Within LAK ΔSCF on r²SCAN geometries, an O atom (neighbours Zn at 1.84 Å (which has 3 O), Zn at 1.90 Å (4 O), In at 2.07 Å (6 O)) in amorphous InGaZnO4 with a low mass density of 4.75 g cm⁻³ (pristine, quenched model 3) (remark: not checked against measurements; a learned potential made the glass) is found to have a XPS chemical shift ΔE_b of the O 1s level relative to its mean in the defect-free film of -0.29 eV.